Calculated properties

## amorphous 2:3:1 indium-gallium-zinc oxide, In atom (bonded to 4 O and 1 H; to 4 O without the defect; 2.40 Å from the defect) at an O vacancy holding one H (charge +1; as H on metal; the missing O was bonded to 3 In; nearest metals In at 2.0 Å, In at 2.1 Å, In at 2.4 Å, Ga at 3.1 Å and Zn at 3.3 Å)
r2SCAN meta-GGA results
remark: not checked against measurements; a learned potential made the glass; without the cell's charged background, about 0.2 eV higher per unit of positive charge; with the core hole its sign may differ
initial-state In 1s binding-energy shift (relative to its element's mean in the defect-free film): 0.45 eV
initial-state In 1s binding-energy shift (relative to the same atom without the defect): 0.72 eV

## Ta<sub>2</sub>N (ditantalum nitride) (space group P-31m), Na impurity, chemical-potential range limited by precipitation of the pure elements or by vacancies forming spontaneously, without other compounds as competing phases
RPBE on r²SCAN geometries results
remark: not checked against measurements
equilibrium activation energy of diffusion as an interstitial, from its most stable site (Ta-rich): 7.01 eV
equilibrium activation energy of diffusion as an interstitial, from its most stable site (N-rich): 8.19 eV